Calculated properties

crystal	space group	theory	perceptual lightness L*	a* (CIELAB colour)	CIE b*	chroma in the CIE L*a*b* colour space
BaIrCuGa	R3m	r²SCAN	77	1	2	2
Y3Au4In2	Amm2	r²SCAN	79	0.00	5	5
NbMo	Pm-3m	r²SCAN	79	3	-3	4
SrAu9In2	R-3m	r²SCAN	80	2	-1	2
BaPd2GaSn	P4/nmm	r²SCAN	86	-5	19	20
YPtAu2	Cmcm	r²SCAN	78	-1	0.00	1
SrY2Al9	R-3m	r²SCAN	84	3	1	3
MoSi2-type Zr2Pd	I4/mmm	r²SCAN	83	1	2	2
Ba2Zn3In5	P-4m2	r²SCAN	81	2	-1	2
Sr3Ag2Zn9	Immm	r²SCAN	85	3	2	3
YPd7Zn5	Imm2	r²SCAN	80	0.00	3	3
Ni2AuAl	P4/mmm	r²SCAN	82	1	5	5
YCo2	P6/mmm	r²SCAN	81	-2	0.00	2
Nb2Co3Rh3	Pmmm	r²SCAN	85	-1	0.00	1
SrMg5In2	Immm	r²SCAN	86	0.00	-2	2
ordered Hg0.5Cd0.5Se	R3m	r²SCAN+rVV10	58	2	-5	5
Pr4CuBr5	C2/m	r²SCAN+rVV10	50	-3	-4	4
Sc5BS4	I4/m	r²SCAN	64	1	6	6
Ba2LaMg	P4mm	r²SCAN	80	-2	3	3
Y3Te4	Pbam	r²SCAN+rVV10	60	-5	-9	10
ordered Sc2Ga2.5Al0.5	P4/m	r²SCAN	78	0.00	1	1
Mg12Pd6Ga	R-3	r²SCAN	86	2	6	6
YO	Fddd	r²SCAN	64	7	25	26
CaZrMn4Si4	P4/mmm	r²SCAN	76	-1	3	3
La4Ag3Zn2	P-3m1	r²SCAN	83	-2	8	8
CaZrNi2As2	P63/mmc	r²SCAN	70	0.00	4	4
Sr2Al3Si	R-3m	r²SCAN	82	1	4	5
Pd6Ag2P	Fm-3m	r²SCAN	75	10	4	11
Ca2PtCu4Ge3	P-4m2	r²SCAN	82	2	12	12
SrMnNiP2	I-4m2	r²SCAN	69	-3	5	6
Sr2NiZn6Ga	R-3m	r²SCAN	80	-1	0.00	1
Y6SnTe3Se2	C2/m	r²SCAN+rVV10	61	-3	0.00	3